DFT results

According to PBEsol, ordered Mo0.5W0.5O3 (space group Cmm2) (remark: doubtful: the cell and its end members may not have kept one structure) has an energy of mixing from WO3 and MoO3 in the P-421m structure of 3.530 meV/atom.